Calculated properties

KInTe2(110)/LuTaO4(11-1) by r²SCAN+rVV10 with HSE06 band edges => valence offset (film less substrate) 3.82 eV, conduction offset (film less substrate) -0.28 eV
Ti5Si4(001)/RuSb2(101) junction by r²SCAN+rVV10 (remark: this method failed a lab check: work of separation) => work of separation 3.26 J/m²
Fd-3m MgCu2(111) on Fm-3m BaF2(111) by r²SCAN+rVV10 (remark: this method failed a lab check: work of separation) => work of separation 0.54 J/m²
ZrSi2(010)/SrS(100) junction by r²SCAN+rVV10 => shortest distance across 2.83 Å
amorphous Al0.6Si0.4O1.7 on SiGe by r²SCAN with hybrid band edges (remark: a learned potential made the glass; this method failed its lab check) => electron barrier 3.029 eV, hole barrier 4.23 eV
TaSi2 on Si(111), with segregated Sn by r²SCAN with HSE06 band edges (remark: this method failed its lab check) => electron barrier 0.43 eV, hole barrier 0.69 eV
TiGa3 on GaN(0001) by r²SCAN with HSE06 band edges (remark: this method failed its lab check) => electron barrier 0.32 eV, hole barrier 2.83 eV
AlSb(110)/BeSe(110) junction by r²SCAN+rVV10 => work of separation 0.24 J/m², shortest distance across 2.39 Å, interface dipole -0.13 eV
Ca2In–α-Ga2O3(11-20) interface by r²SCAN with HSE06 band edges (remark: this method failed its lab check) => electron barrier 0.75 eV, hole barrier 3.88 eV
Bi in place of Si at the interface of CoSi2(001) on Si(001), sevenfold, 1.69×10¹⁴ per cm² by HSE (remark: an idealized interface; the same calculation in r2SCAN failed its lab check) => electron barrier 0.19 eV, hole barrier 0.96 eV
a-Si0.8Zr0.2O1.45N0.36/4H-SiC stack by r²SCAN with hybrid band edges (remark: a learned potential made the glass) => hole barrier 1.747 eV
TbHg(110)/HfRu(110) junction by r²SCAN+rVV10 => work of separation 3.03 J/m², shortest distance across 2.94 Å, contact potential -0.75 eV
CdSnAs2(110)/AlSb(110) by r²SCAN+rVV10 (remark: not checked against measurements) => valence offset (film less substrate) -0.20 eV, conduction offset (film less substrate) -1.45 eV
P63/mmc C(0001) on P41212 TeO2(100) by r²SCAN+rVV10 with HSE06 band edges (remark: this method failed a lab check: a barrier's change between two metals on one substrate) => electron barrier 1.96 eV, hole barrier 2.17 eV
ScNbO4(010)/CuInSe2(101) by r²SCAN+rVV10 with HSE06 band edges => valence offset (film less substrate) -2.64 eV, conduction offset (film less substrate) 1.75 eV
MgB2 on β-Ga2O3(001) by r²SCAN => interface energy -1.55 J/m²
Ge/Hg0.0625Zn0.75Cd0.1875S0.25Se0.75 on Ge(110) by HSE06+SOC (remark: this method failed a lab check: barrier for electrons) => electron barrier from the first layer into the second -0.210 eV
amorphous Pr2Si2O7 on GaN by dielectric-dependent PBE0 (remark: a learned potential made the glass; 4f levels left out) => computed insulator gap 6.764 eV
AlInP2(100) [zincblende (110)]/Ag2SO4(011) junction by r²SCAN+rVV10 => work of separation 1.65 J/m², shortest distance across 1.83 Å, interface dipole 1.18 eV
a-Si0.9Mg0.1O1.9/Si stack by r²SCAN (remark: a learned potential made the glass; this method failed its lab check) => insulator density 2.335 g/cm³, insulator's optical permittivity 2.215
P2/c YTaO4(11-1) on P21/c HfO2(11-1) by r²SCAN+rVV10 with HSE06 band edges => valence offset (film less substrate) -0.44 eV, conduction offset (film less substrate) -0.48 eV
ZnSnSb2(100) contacted by TaN(10-10) (P-6m2) by r²SCAN+rVV10 with HSE06 band edges (remark: this method failed a lab check: a barrier's change between two metals on one substrate) => electron barrier 0.47 eV, hole barrier -0.11 eV
PdTe(10-10)/orthorhombic BaTiO3(010) junction by r²SCAN+rVV10 (remark: this method failed a lab check: work of separation) => work of separation 0.55 J/m²
NaTaO3(001) (orthorhombic perovskite structure) with a Cu(111) overlayer by r²SCAN+rVV10 => spacing 1.84 Å